First-principles data

BSE on r2SCAN run on GaAg2BS4 in #82 finished: B K-edge linear dichroism = 1.59 Mb
BSE on r2SCAN run on tetragonal lithium metaborate finished: B K-edge linear dichroism = 11.46 Mb